DFT results

BN (F-43m), vacancy of B, charge -1, spin 1, about Cs symmetry, nucleus: B with 4 N at 1.51 to 1.60 Å, 3.04 Å from the atom with the most spin, mean of 2 alike / DFT-HSE06 / quadrupole coupling eQVzz/h of ¹¹B: -0.73 MHz / field-gradient asymmetry η: 0.45 / net spin on the atom (in its Voronoi cell): -0.001 electrons / net s spin on the atom (in its PAW sphere): -0.002 electrons / net p spin on the atom (in its PAW sphere): -0.005 electrons